DFT results

Task: estimate the DFT-LDA result for rhombohedral Nb3 Re1 S8 (space group R3m, rhombohedral) (remark: without LO-TO splitting).
Answer: highest-frequency Γ mode without LO–TO splitting 407 1/cm

Q: What does vdW-DF-cx give for PbRuSe4 (space group Cmmm)?
A: The V/N is 26.7 A^3/atom.

Task: estimate the r²SCAN result for a sheet of GeSe (+1.5% biaxial strain in its plane).
Answer: ionization energy 4.87 eV

Q: What does r²SCAN give for trigonal B1 In3 N4 (space group P3m1, trigonal)?
A: The electron effective mass is 0.08 mₑ.